When Si2O3NH in P31 is calculated with the RPA on the volume (on r2SCAN's orbitals), the RPA atomic volume is 11.34 Å³/atom. When Ag2MgI4 in I-42m is calculated with the RPA on the volume (on r2SCAN's orbitals), the RPA atomic volume is 36.59 Å³/atom. When Na4MgWO6 in P-1 is calculated with the RPA on the volume (on PBEsol's orbitals), the RPA atomic volume is 11.41 Å³/atom. We ran the RPA on the volume (on r2SCAN's orbitals) on La2HfO5 in Cmc21 and found that its RPA atomic volume is 14.15 Å³/atom. When Mg2(BO3)(OH) in Pnma is calculated with the RPA on the volume (on r2SCAN's orbitals), the RPA atomic volume is 8.85 Å³/atom. We ran the RPA on the volume (on r2SCAN's orbitals) on Ta2NiH3 in Pna21 and found that its RPA atomic volume is 8.78 Å³/atom. We ran the RPA on the volume (on r2SCAN's orbitals) on LiCrBO3(OH) in Cc and found that its RPA atomic volume is 7.56 Å³/atom. When AgCuHgSiS4 in I-4 is calculated with the RPA on the volume (on r2SCAN's orbitals), the RPA atomic volume is 20.69 Å³/atom. When MgB12H9 in Cm is calculated with the RPA on the volume (on r2SCAN's orbitals), the RPA atomic volume is 11.60 Å³/atom. When Pd3AgH4 in Fm-3m is calculated with the RPA on the volume (on r2SCAN's orbitals), the RPA atomic volume is 9.64 Å³/atom. We ran the RPA on the volume (on r2SCAN's orbitals) on MgReN3 in C2/c and found that its RPA atomic volume is 13.27 Å³/atom.